Calculated properties

We ran PBEsol on Hf8Zr8C12F9 in P-3m1 and found that its bulk modulus is 135 GPa.
When Li2MgSnSe4 in Pmn21 is calculated with derived from HSE06, and from the study of doping limits (r²SCAN+rVV10, against HSE06's band edges), the span between the two doping limits is 1.10 eV.
When MnCo in #221 (elements: metals) is calculated with r2SCAN, the energy of the cheapest swap of two unlike atoms is -0.43 eV.
When RhTaO4 in #109 is calculated with r2SCAN, the net magnetic moment is 0.00 μB/atom.